DFT results

[HSE] CdAsP (space group I2₁2₁2₁): formation energy = -0.1 eV per atom
[r²SCAN] Ba2Ag5Al5 (space group Amm2): formation energy = -0.3 eV per atom
[r²SCAN] Zr₃NiAs₂ (space group Pnma): formation energy = -1.0 eV per atom
[r²SCAN+U+rVV10] MgV2O5 (space group Cmcm): formation energy = -2.6 eV per atom
[r²SCAN] BaTiTeO₆ (space group P3̄1c): formation energy = -2.5 eV per atom
[r²SCAN] GdHO (gadolinium hydride oxide) (space group F4̄3m): formation energy = -2.4 eV per atom
[r²SCAN+rVV10] Ag₃Bi₈S₁₃ (space group C2/m): formation energy = -0.4 eV per atom
[r²SCAN] Lu₃HfN₄ (space group Cmmm): formation energy = -2.1 eV per atom